According to r2SCAN meta-GGA, Hf1 Lu1 Pb1 (P4/nmm) has an atomic volume of 25 Å³/atom. At the r2SCAN+rVV10 level, Na1 Te2 Tl1 (I4/mcm) shows a magnetization M of 0.0 Bohr magnetons per atom. At the r2SCAN+rVV10, averaged at 300 K level, LaTeCl (P4/nmm) shows a ⟨m_h*⟩ of 0.97 m_0. At the HSE06 hybrid DFT level, Cl1 In1 Sb2 Se4 (C2/m) shows a calculated VBM–CBM gap of 1.6 eV. At the r2SCAN+rVV10 with independent particles and G0W0's gap level, Al1 O3 Sn1 (P-31m) shows an ion-clamped dielectric constant within the independent-particle approximation (IPA) of 3.34. According to r2SCAN meta-GGA, B1 F5 Pb1 (Cm) has an atomic volume of 14 Å³/atom. According to GGA-PBEsol, S2 Sc1 Y1 (R-3m) has a phonon-limited resistivity along the most conductive direction at 300 K of 22.85 μΩ-cm, a resistivity anisotropy ρ_max/ρ_min of 1.09, a ρ_ph(77 K) from Ziman's resistivity formula of 3.84 μΩ-cm, a phonon-limited temperature coefficient of resistivity α (300 K) of 0.36 % per K, a Drude relaxation time at 300 K of 4.9 fs and a ħω_p (PBEsol) of 6.41 eV. At the r2SCAN meta-GGA level, As1 B1 Si8 (I-4) shows a ρ of 2.78 g/cm3, an energy relative to competing phases of 48 meV per atom and an energy of cohesion of 4.64 eV per atom.